- substitutional Si_(1−x)Sn_x (Fd-3m, x = 3.12%, [Sn] = 1.5×10²¹ cm⁻³), periodic array of neutral dopants, at the undoped r2SCAN lattice, no spin-orbit coupling: HSE06 on r2SCAN geometries (remark: not checked against measurements) shift of the valence band edge on doping (aligned at the host's cores) 0.069 eV, spectral weight kept by the valence band edge 96 %, share of the valence band edge on Sn 8.1 %, shift of the conduction band edge on doping (aligned at the host's cores) -0.001 eV, spectral weight kept by the conduction band edge 98 %, share of the conduction band edge on Sn 4.9 %
- P-4m2 phase of Si₃Ge with nitrogen substituted for 2.08% of its silicon atoms (7.5×10²⁰ dopants per cm³), ordered alloy, periodic array of neutral dopants, site beside 4 Si, at the undoped r2SCAN lattice, site symmetry m, no spin-orbit coupling: DFT-r2SCAN (remark: not checked against measurements) shift of the valence band edge on doping (aligned at the host's cores) -0.044 eV, spectral weight kept by the valence band edge 87 %, share of the valence band edge on N 2.2 %, spin splitting of the valence band edge (minority minus majority) -0.031 eV, shift of the conduction band edge on doping (aligned at the host's cores) 0.023 eV, spectral weight kept by the conduction band edge 95 %
- InAs (F-43m) at 6.25% C occupancy of the In site (1.1×10²¹ C atoms per cm³), periodic array of neutral dopants, at the undoped r2SCAN+rVV10 lattice, no spin-orbit coupling: HSE06 on r2SCAN geometries (remark: not checked against measurements; its carriers are neither clearly free nor bound) shift of the valence band edge on doping (aligned at the host's cores) -0.047 eV, spectral weight kept by the valence band edge 88 %, share of the valence band edge on C 0.9 %
- InAs (F-43m) at 6.25% B occupancy of the In site (1.1×10²¹ B atoms per cm³), periodic array of neutral dopants, at the undoped r2SCAN+rVV10 lattice, no spin-orbit coupling: LAK on r2SCAN geometries (remark: not checked against measurements) shift of the valence band edge on doping (aligned at the host's cores) 0.002 eV, spectral weight kept by the valence band edge 91 %, share of the valence band edge on B 0.7 %, shift of the conduction band edge on doping (aligned at the host's cores) -0.230 eV, spectral weight kept by the conduction band edge 93 %, share of the conduction band edge on B 3.8 %
- heavily hafnium-doped SnO₂ (P42/mnm) with 3.12% tin-site substitution (8.6×10²⁰ cm⁻³), periodic array of neutral dopants, at the undoped r2SCAN lattice, no spin-orbit coupling: HSE06 on r2SCAN geometries (remark: not checked against measurements) shift of the valence band edge on doping (aligned at the host's cores) 0.005 eV, spectral weight kept by the valence band edge 100 %, share of the valence band edge on Hf 0.0 %, shift of the conduction band edge on doping (aligned at the host's cores) 0.120 eV, spectral weight kept by the conduction band edge 97 %, share of the conduction band edge on Hf 0.6 %
- beta-Ga₂O₃ (C2/m) containing 3.2×10²¹ molybdenum atoms per cubic centimeter in place of 8.33% of its gallium atoms, periodic array of neutral dopants, site beside 6 O, at the undoped r2SCAN lattice, no spin-orbit coupling: DFT-r2SCAN (remark: not checked against measurements) shift of the valence band edge on doping (aligned at the host's cores) -0.076 eV, spectral weight kept by the valence band edge 96 %, share of the valence band edge on Mo 0.3 %, spin splitting of the valence band edge (minority minus majority) 0.044 eV, shift of the conduction band edge on doping (aligned at the host's cores) 0.249 eV, spectral weight kept by the conduction band edge 91 %
- silicon (space group Fd-3m) substitutionally doped with gallium to 7.7×10²⁰ atoms/cm³ (1.56 atomic percent), periodic array of neutral dopants, at the undoped r2SCAN lattice, no spin-orbit coupling: LAK on r2SCAN geometries (remark: not checked against measurements) shift of the valence band edge on doping (aligned at the host's cores) 0.140 eV, spectral weight kept by the valence band edge 93 %, share of the valence band edge on Ga 5.9 %, shift of the conduction band edge on doping (aligned at the host's cores) 0.062 eV, spectral weight kept by the conduction band edge 99 %, share of the conduction band edge on Ga 1.2 %
- ZnO:Mo (P6₃mc) with [Mo] = 8.8×10²⁰ cm⁻³ (2.08% of Zn sites), periodic array of neutral dopants, at the undoped r2SCAN lattice, no spin-orbit coupling: DFT-r2SCAN (remark: not checked against measurements) shift of the valence band edge on doping (aligned at the host's cores) -0.014 eV, spectral weight kept by the valence band edge 84 %, share of the valence band edge on Mo 0.2 %, spin splitting of the valence band edge (minority minus majority) 0.003 eV, shift of the conduction band edge on doping (aligned at the host's cores) -0.043 eV, spectral weight kept by the conduction band edge 98 %